DFT results

When Ca₂CdSi (#225) is calculated with DFT (PBEsol), the mean atomic volume is 24 Å^3/atom. When Ru₆Ge₂Si (#174) is calculated with SOGGA, the mean atomic volume is 14 Å^3/atom.